First-principles data

compound & space group & system & method & remark & result \\
\hline
ordoñezite (ZnSb$_{2}$O$_{6}$) & - & vacancy on the zinc sublattice (V$_{\mathrm{Zn}}$), at the chemical potential limit most favorable to the defect & r²SCAN with HSE06 band edges & further charges may be stable & formation energy with Fermi level in mid gap 4.03 eV \\
AgC$_{2}$S$_{2}$O$_{6}$F$_{6}$ & P$\bar{1}$, triclinic & (001) surface plane, terminated by 2 F, with F beneath, from the bulk band edges & r²SCAN+rVV10 & - & ionization potential 7.40 eV \\
GeSb2Se4 & R-3m & Se vacancy, site 6c at 0 0 0.13, in the growth that favours it most & r²SCAN+rVV10 with HSE06 band edges & further charges may be stable & formation energy with Fermi level in mid gap 0.64 eV \\
2H delafossite YCuO$_{2}$ & - & yttrium interstitial (Y$_{\mathrm{i}}$) & r²SCAN with HSE06 band edges & - & transition level above valence band (+3/+2) 1.66 eV; transition level below conduction band (+3/+2) 2.29 eV; transition level above valence band (+2/+1) 2.03 eV; transition level below conduction band (+2/+1) 1.92 eV; transition level above valence band (+1/0) 2.47 eV; transition level below conduction band (+1/0) 1.48 eV \\
MgZn$_{2}$Te$_{3}$ & Cc, monoclinic & (010) surface plane, ZnTe-terminated, with ZnTe beneath, from the bulk band edges & HSE06 hybrid DFT & - & electron affinity 3.35 eV \\
Ba2YTaO6 & I4/m & Ba on Y's site & r²SCAN with HSE06 band edges & further charges may be stable & transition level above valence band (0/-1) 1.14 eV; transition level below conduction band (0/-1) 3.93 eV \\
ε-Bi$_{2}$O$_{3}$ & - & sulfur substituting for oxygen (S$_{\mathrm{O}}$), Wyckoff position 8e at (0.13, 0.06, 0.83) & r²SCAN with HSE06 band edges & - & zero phonon line (electron capture at charge +3) 2.57 eV; relaxation energy (electron capture at charge +3) 0.95 eV; mean phonon energy (electron capture at charge +3) 41 meV; lower bound on the Huang Rhys factor (electron capture at charge +3) 23.0; classical barrier to nonradiative capture (electron capture at charge +3) 0.70 eV; emission peak if radiative (electron capture at charge +3) 1.62 eV \\
β-MnO2 & P42/mnm & (100) surface, ending in O over Mn, from the bulk band edges & r²SCAN+U & - & ionization potential 7.77 eV \\
Ca$_{3}$MgO$_{4}$ & Pmmm, orthorhombic & (010) surface plane, Ca$_{2}$O$_{2}$-terminated, with CaMgO$_{2}$ beneath, from the bulk band edges & HSE06 hybrid DFT & - & ionization potential 4.53 eV \\
ZnInGaO4 & R3m, no. 160 & K substituting for Zn & r²SCAN with HSE06 band edges & further charges may be stable & unpaired electrons (charge 0) 1; unpaired electrons (charge -1) 0.00 \\
BaVO$_{3}$Cl & Pnma, orthorhombic & (100) surface plane, Ba-terminated, with O beneath, from the bulk band edges & HSE06 hybrid DFT & - & ionization potential 6.12 eV \\
CuSbTe$_{3}$ & P2$_{1}$/m, monoclinic & - & r²SCAN+rVV10 & - & exfoliation energy 34.5 meV/Å²; exfoliation energy 162 meV/atom; exfoliation energy from a better stacking 37.8 meV/Å²; layer states at Fermi level 0.17 per eV per atom; layer band overlap 0.24 eV \\
Ti$_{2}$Te$_{3}$ & P2$_{1}$/m, monoclinic & - & r²SCAN+rVV10 & - & net moment 0.40 μB per atom \\
PrAuSn & P6$_{3}$/mmc, hexagonal & (10$\bar{1}$2) surface plane, AuSn-terminated, with 2 Pr beneath & r2SCAN meta-GGA & - & work function 3.29 eV \\
AuGaS$_{2}$ & Cc, monoclinic & silicon substituting for gallium (Si$_{\mathrm{Ga}}$) & DD-RSH-CAM & - & transition level above valence band (+1/-1) 2.10 eV; transition level below conduction band (+1/-1) 0.50 eV; transition level above valence band (-1/-2) 2.54 eV; transition level below conduction band (-1/-2) 0.07 eV \\
diamond-cubic Ge & Fd-3m & B on Ge's site next to N on Ge's site & HSE06 hybrid DFT & - & binding energy (positive if they attract) (B_Ge(-1) + N_Ge(+1) → B_Ge–N_Ge(0)) 0.07 eV; binding energy (positive if they attract) (B_Ge(-1) + N_Ge(0) → B_Ge–N_Ge(-1)) -0.21 eV; binding energy (positive if they attract) (B_Ge(-1) + N_Ge(-1) + e⁻ → B_Ge–N_Ge(-3)) -0.44 eV; binding energy (positive if they attract) (B_Ge(-1) + N_Ge(-1) + 2 e⁻ → B_Ge–N_Ge(-4)) -0.41 eV \\